Simulation summary

DFT-r2SCAN gives the Ir2FeAl (211) surface (Fm-3m) a workfunction of 4.6 eV.
DFT-r2SCAN gives the MnCr2N3 (11-22) surface (P6_322) a surface formation energy of 2.0 J m-2.
DFT-r2SCAN gives IrSn4 (P3121) a D_calc of 9.49 g/cc, a decomposition energy (negative if stable) of 13 meV atom⁻¹, a cohesive energy (E_coh) of 4.20 eV/atom and a DOS at the Fermi level of 0.25 per eV per atom.
DFT-HSE06 gives thorium diphosphate (ThP2O7) (Pca2_1) a calculated VBM–CBM gap of 7.2 eV.
r2SCAN+U predicts that Y5W4Mo2O26 (P1) has a heat of formation of -2.7 eV/atom.
Experiment gives MgGa2O4 (Fd-3m) a density of 5.298 g/cm³ (spinel, X-ray density). DFT-r2SCAN predicts that normal spinel magnesium gallium oxide has a D_calc of 5.22 g/cc and a cohesive energy (E_coh) of 5.05 eV/atom.
r2SCAN with spin-orbit coupling gives MgHgIn4Se8 (F-43m) (temperature: 300, doping: 20) a power factor S²σ at optimal electron doping at room temperature for a relaxation time of 10 fs of 0.9 μW/(cm K²), a peak thermoelectric power factor (PF) for electrons along the most favorable axis at room temperature with a constant relaxation time of 10 fs of 0.9 μW/(cm K²), a hole m*_cond at p = 10²⁰ cm⁻³ and 300 K of 1.75 m0, a maximum p-type power factor at room temperature (τ = 10 fs) of 18.6 μW/(cm K²) and a (S²σ)_max for hole doping along the highest-PF axis (CRTA, τ = 10 fs, T = 300 K) of 18.6 μW/(cm K²).
DFT-r2SCAN gives GdPSe (Pnma) a G of 52 GPa and a Young modulus of 127 GPa.